Ru in Fm-3m, Be on Ru's site at the intrinsic stacking fault on (111) by r²SCAN (VASP) (remark: this method missed its lab check) => Δγ per 1% of sites (dilute random solution estimate) 8.9 mJ/m²
GaAs in F-43m, phosphorus at a substitutional arsenic site at the extrinsic stacking fault on the (111) plane, charge 0 by r²SCAN (VASP) (remark: not checked against measurements; no larger than its uncertainty) => change in the fault energy per 1% of sites (of the As sites, estimated for a dilute random solution) -0.1 mJ/m²